First-principles data

[r2SCAN] Σ9 (221) symmetric tilt grain boundary about the [11̄0] axis in CsCl-type NiAl with Cu in place of Ni, solute coverage of 4.06 nm⁻² (remark: a lower structure may exist): nearest-neighbor Cu-Ni distance (shortest) = 2.39 Å, nearest-neighbor Cu-Al distance (shortest) = 2.41 Å, Bader partial charge on the Cu solute = -1.28 e, normal expansion relative to the clean grain boundary = 0.04 Å